Calculated properties

chlorine-covered Si(001) with a (2×1) reconstruction, reaction AsH3(g) + Cl* → AsH2* + HCl(g) (exchange with a surface group; the two bonds swap partners) at a surface Si atom, 2.36 nm² cell by transition-state theory on RPBE//r2SCAN+rVV10 (remark: not checked against measurements) => log10 of the rate of crossing the barrier in s⁻¹ (from the gas at 1 Torr, per free site, 400 °C) -12.3, log10 of the rate of crossing the barrier in s⁻¹ (from the gas at 1 Torr, per free site, 600 °C) -8.8, log10 of the rate of crossing the barrier in s⁻¹ (from the gas at 1 Torr, per free site, 800 °C) -6.6, log10 of the rate of crossing the barrier in s⁻¹ (from the gas at 1 Torr, per free site, 1000 °C) -5.0